Simulation summary

r²SCAN on HSE06 geometries run on monoclinic ZrO2 (P21/c), C on O's site, charge +2, spin 1, on the O site with 3 Zr at a mean 2.09 Å, about C1 symmetry, nucleus: Zr with 6 O at 2.03 to 2.19 Å and 1 C at 2.40 Å, 2.4 Å from the atom with the most spin (remark: this charge is never the stable one; the ground state is unsure) finished: quadrupolar coupling constant of ⁹¹Zr = 38.6 MHz, atomic spin population (Voronoi partitioning) = 0.084 electrons
DD-PBE0 on HSE06 geometries run on ordered Hf0.5Zr0.5O2 (Pc, monoclinic), C–vacancy complex (C_{O}–V_{O}), polar orthorhombic phase, Hf and Zr in alternate (001) planes, charge +3, spin 1/2, on the O site with 1 Hf and 2 Zr at a mean 2.11 Å and the O site with 2 Hf and 1 Zr at a mean 2.11 Å, about C1 symmetry, nucleus: Zr with 7 O at 2.09 to 2.29 Å, 3.18 Å from the atom with the most spin finished: quadrupolar coupling constant of ⁹¹Zr = 22.7 MHz, atomic spin population (Voronoi partitioning) = 0.011 electrons
PBEsol on HSE06 geometries run on zircon-type ZrSiO4, O vacancy (V_{O}), charge -1, spin 1/2, about Cs symmetry, nucleus: Zr with 7 O at 2.11 to 2.29 Å, 3.56 Å from the atom with the most spin (remark: not checked against measurements) finished: quadrupolar coupling constant of ⁹¹Zr = -35.6 MHz
PBEsol on HSE06 geometries run on corundum (Al2O3), Zr-for-Al substitution (Zr_{Al}), charge 0, spin 1/2, about C1 symmetry, nucleus: Zr with 6 O at 1.99 to 2.19 Å, part of the defect and with the most spin (remark: not checked against measurements) finished: quadrupolar coupling constant of ⁹¹Zr = -51.1 MHz